Q: What does HSE06 + transition-state theory with a kT/h prefactor give for a Si dangling bond backed by two O and one Si near the SiO2/Si(111) interface (1.4 Å into the amorphous SiO2 from interface 1, total charge +1, reaction: Si-H → bare Si + H in a nearby bond) (remark: one path at one site in one model; this method missed its lab check)?
A: The decadic logarithm of the ZPVE-corrected rate constant of the reverse reaction in s⁻¹ at 125 °C is 8.2 and the decadic logarithm of the ZPVE-corrected rate constant of the reverse reaction in s⁻¹ at 400 °C is 10.3.

Task: estimate the HSE06-D3(BJ)//r2SCAN+rVV10 result for the reaction O-SiHMe2* + O3 → O-SiHMe(OOOMe)* (oxidant's insertion; following O-H* + SiH2Me2 → O-SiHMe2* + H2; the grafted Si is bonded to one O of the surface) on α-cristobalite SiO2(101) surface with a single-silanol density of 4.9 nm⁻² (1.63 nm² cell) (remark: not checked against measurements; other bonds change too).
Answer: reaction energy relative to the separated reactants -3.03 eV

Task: estimate the DFT-LDA result for ZrO2 in the polar orthorhombic Pca2_1 structure with N substituted on 1.56% and H on 1.56% of the anion sites (stress-free, Zr32O62NH cell, single domain, axis 1 the long one and 3 along the polarization as counted from fluorite) (remark: not checked against measurements).
Answer: C44 84 GPa, C55 92 GPa and C66 127 GPa

Task: estimate the DFT (r2SCAN) result for the magnesium–magnesium complex (MgSi–MgSi) in β-trisilicon tetranitride (in its lowest form at each charge) (remark: the pair may not be bound; the supercell may bias an open shell's anisotropy; not checked against measurements).
Answer: minimum principal component of the elastic dipole tensor, charge state -3, Fermi level at the valence band maximum (positive for expansion) 25.1 eV, second-largest principal value of the elastic dipole tensor P_ij at q = -3 with the Fermi level at the valence band edge (positive sign for expansion) 34.8 eV and largest elastic dipole eigenvalue at charge -3, Fermi energy at the valence-band maximum (positive if the lattice expands) 36.9 eV

Task: estimate the DD-RSH-CAM result for a substitutional zinc impurity (ZnSi) in diamond cubic elemental silicon (Fd-3m, No. 227).
Answer: shortest Zn–Si bond length, q = -1 2.35 Å, Zn displacement from the ideal lattice site, charge state -1 0.02 Å, shortest Zn–Si bond length, q = -2 2.34 Å and Zn displacement from the ideal lattice site, charge state -2 0.03 Å

Q: What does one-shot HSE06 on r2SCAN+rVV10 orbitals and geometries give for a free-standing (010) slab of polar orthorhombic (Pca21) ZrO2 with 6 cation layers (polar axis c, 2×1 cell, bare, doped with 2 La for Zr and 1 O vacancy per 54 Å² cell, dopants in the second cation layer) (remark: not checked against measurements; the k-mesh can miss a band edge)?
A: The ionization potential (IP) at the face nearest the dopants is 8.11 eV, the ionization energy at the surface far from the dopants is 8.77 eV, the χ (dopant-side surface) is 2.87 eV, the electron affinity (EA) at the face farther from the dopants is 3.52 eV and the calculated VBM–CBM gap (counting any surface states) is 5.25 eV.

Task: estimate the harmonic transition-state theory on optB88-vdW//rev-vdW-DF2 result for cyclo[C(C)CHCHCHCH]* → CHCHCHCHCC* on Rh(100) (remark: the same calculation in rev-vdW-DF2 missed its lab check on barriers).
Answer: log10 of the forward rate coefficient in s⁻¹ at 200 °C 4.6, log10 of the forward rate coefficient in s⁻¹ at 300 °C 6.1, log10 of the forward rate coefficient in s⁻¹ at 400 °C 7.1 and log10 of the reverse rate constant in s⁻¹ at 300 °C 6.9

Task: estimate the ωB97X-D3(BJ) result for the gas-phase HfHCl3 + SiH4 ligand-exchange product complex before dissociation into HfH2Cl2 and SiH3Cl (singlet).
Answer: d(Hf–Cl) for the bond broken by the reaction 2.73 Å, Mayer bond order of the reaction's scissile Hf–Cl bond 0.32, d(Si–H) for the bond broken by the reaction 2.67 Å, Mayer bond order of the reaction's scissile Si–H bond 0.04, Hf–H distance (bond formed in the reaction) 1.86 Å and hafnium-hydrogen bond order from Mayer analysis for the bond that the reaction forms 0.92